AlGaZnO4 in R3m, +3% uniaxial strain along [11-20], other dimensions held by PET-OMat-S (machine-learned potential) -> energy relative to the unstrained structure 7.420 meV/atom, uniaxial stress σ (positive in tension) 7.220 GPa